Simulation summary

| Formula | Space group | Functional | Result |
|---|---|---|---|
| NiFeBaAs2 | I-4m2, no. 119 | r²SCAN | barium 5d density of states at the Fermi energy per eV per barium atom 0.33; iron 3d density of states at the Fermi energy per eV per iron atom 0.75; nickel 3d density of states at the Fermi energy per eV per nickel atom 0.88; arsenic 4s density of states at the Fermi energy per eV per arsenic atom 0.015; arsenic 4p density of states at the Fermi energy per eV per arsenic atom 0.42 |
| SnZnP4O12 | C2/c, no. 15 | r²SCAN | me* at 5° from c 0.84 mₑ; CB effective mass me* at 5° from the a* direction 1.4 mₑ; electron effective mass along the b axis 9.2 mₑ |
| AuCeBr6 | C2/m, no. 12 | r2SCAN+rVV10 | size of the spin moment per cerium atom with spin-orbit interaction included 0.17 μB; size of the spin moment per gold atom with spin-orbit interaction included 0.30 μB |
| Sr4TiRuO8 | Cmmm | r²SCAN | effective mass of electrons along the crystallographic a axis 34 mₑ; effective electron mass in the c direction 34 mₑ |